DFT results

* L12 Ag₃In, Cd_{In}, substituted fraction x = 1/8: DFT (LDA) (remark: doubtful: it includes the strain energy of another functional's geometry) substitutional energy -0.09 eV
* Li₉Al₄ (P1̄), Hg_{Al} (site 1 of 2), substituted fraction x = 1/8: SevenNet-0 (machine-learned potential) substitutional energy -0.35 eV
* B1 zinc monoxide, S_{O}, substituted fraction x = 1/16: SevenNet-0 (machine-learned potential) substitutional energy 2.43 eV
* InAl3O6 (R3), Cd substituting for In, 1 in 4: DFT-PBE substitutional energy 2.92 eV
* HfSnSe₄ (P3̄m1), I_{Se} (next to 3 Hf), substituted fraction x = 1/16: WC (remark: doubtful: it includes the strain energy of another functional's geometry) substitutional energy -0.01 eV
* In2Ga2AlSb5 (R3m), Ge substituting for Al, 1 in 4: DFT-r2SCAN substitutional energy 1.16 eV
* HfSe2 (P-3m1), In substituting for Hf, under -1.5% of biaxial strain in the (0001) plane, 1 in 9: rev-vdW-DF2 (remark: doubtful: it includes the strain energy of another functional's geometry) substitutional energy 3.80 eV
* Cd₄Hg₂SSe₅ (P3m1), Cl_{Se} (site 5 of 5), substituted fraction x = 1/15: PW91 (remark: doubtful: it includes the strain energy of another functional's geometry) substitutional energy -0.25 eV